Computed values

amorphous InGaZnO4 of low density (4.75 g/cm³), O atom (neighbours Ga at 1.90 Å (which has 4 O), In at 2.08 Å (5 O), In at 2.09 Å (4 O); 3.0 Å from the defect) at an O vacancy (charge +1; the missing O was bonded to 1 In and 2 Ga; nearest metals In at 1.7 Å, Ga at 1.8 Å, Ga at 2.3 Å, Ga at 3.2 Å and Ga at 3.6 Å) by LAK on r2SCAN geometries (remark: a learned potential made the glass; this form is never the stable one in HSE06) -> s contribution to the local spin moment in the PAW sphere 0.010 electrons, atomic p spin population (PAW sphere) 0.051 electrons